First-principles data

Formula & Space group & Method & Mixing enthalpy with respect to F-43m InP and F-43m AlP [meV atom⁻¹] \\
\hline
ordered Al$_{0.5}$In$_{0.5}$P & P-4m2 & DFT-r2SCAN & 13.45 \\
AlIn3P4 & P-43m & PET-OMat-S (machine-learned potential) & 6.848 \\